Simulation summary

We ran r²SCAN on rhombohedral InMg3Y4 [#166] and found that its ωp (E ∥ a) is 2.8 eV and its plasma energy along the c axis is 2.8 eV.

We ran r²SCAN on trigonal Zr3CN2 [#164] and found that its Drude plasma energy is 7.1 eV, its Fermi-surface rms of the electron group velocity is 0.91 ×10⁶ m/s, its ω_log is 34 meV, its ħω̄_2 is 43 meV, its λ⟨(ħω)²⟩ is 1200 meV² and its λ-weighted median phonon energy is 29 meV.